Simulation summary

Formula; Space group; System; Theory; Remark; Result
cubic hafnium disulfide (HfS2); Fd-3m, No. 227; -; HSE06 + SOC; -; intrinsic carrier concentration at 900 K 1.9e+16 cm⁻³
monoclinic ordered AgTe0.5Se0.5S; Cc, No. 9; -; r2SCAN+rVV10 and r2SCAN; -; "longitudinal piezoelectric e constant maximised over direction 1.09 C/m²; hydrostatic charge coefficient dh (absolute value) 54.3 pC/N; max. longitudinal piezo voltage constant g 398 mV m/N; maximum thickness-mode electromechanical coupling coefficient k_t² 32.4 %; highest electromechanical coupling k² in the thickness-shear mode 22.3 %; maximum effective transverse piezoelectric coefficient e31,f 0.73 C/m²"
orthorhombic Ag2HgSe4Sn; Pmn21, No. 31; negative charge carriers (e⁻); r2SCAN + SOC; The undoped crystal's own electrons and holes change the coefficient by 10 μV/K or more up to 10¹⁸ per cm³ at 300 K, up to 10¹⁹ at 600 K and up to 10¹⁹ at 900 K, and the second set's often at heavier doping and lower temperature too. Those values hang on the gap, and on giving electrons and holes the same relaxation time. r2SCAN usually makes a gap too narrow. HSE06 gives these bands a gap of 0.41 eV; "thermoelectric power (TEP) at 600 K with doping of 1e+18 per cubic centimetre -61 μV/K; thermoelectric power (TEP) at 600 K with doping of 1e+19 per cubic centimetre -82 μV/K"
orthorhombic germanium disulfide; Fdd2, No. 43; hole transport; HSE06 + SOC; The holes are so heavy that they may hop rather than move in bands, which the calculation assumes; "thermoelectric power (TEP) at 300 K with doping of 1e+18 per cubic centimetre 762 μV/K; thermoelectric power (TEP) at 300 K with doping of 1e+19 per cubic centimetre 564 μV/K; thermoelectric power (TEP) at 300 K with doping of 1e+20 per cubic centimetre 367 μV/K; thermoelectric power (TEP) at 300 K with doping of 1e+21 per cubic centimetre 180 μV/K"